| formula | case | method | remark | minimum adsorbate–substrate bond length d(Si–Rh) [Å] | longest adsorbate–surface Si–Rh bond [Å] | height above the topmost non-hydrogen atom of the adsorbate-free surface [Å] |
|---|---|---|---|---|---|---|
| clean Rh(111) | Si atom (bonded to 3 Rh of the surface) of intact adsorbed SiH2, coverage 1.01 per nm² | r2SCAN+rVV10 | partly dissociated, with a bond stretched by over 18%; at best metastable, as a reacted form is lower | 2.28 | 2.38 | 1.8 |